Computed values

With PBEsol, we obtain for a (100)-oriented surface of Ga2Cu3Au6 in P-1 (13.7 Å film) a ⟨dNN⟩ of 2.555 Å, a film thickness t from the outermost nuclear positions of 11.91 Å and a shortest interatomic distance of 2.442 Å.
Calculations on the (100) surface of La3AlO in Cmcm (7.6 Å film) with r2SCAN yield a ⟨dNN⟩ of 2.562 Å, a film thickness t from the outermost nuclear positions of 6.041 Å and a shortest interatomic distance of 2.412 Å.
Calculations on a slab model of the (100) surface of CoIr4Ru4 (about 8 Å thick (on the ordered crystal's own axes), with Rh for the outermost Ir) with PBEsol yield a ⟨dNN⟩ of 2.540 Å, a thickness between the outermost atoms of 6.428 Å and a shortest interatomic distance between a substituted site and the remainder of the film of 2.530 Å.
With r2SCAN, we obtain for the (11-20) surface of Sc4Au2CuGa in R-3m (4.7 Å film) a ⟨dNN⟩ of 2.698 Å, a film thickness t from the outermost nuclear positions of 2.664 Å and a shortest interatomic distance of 2.620 Å.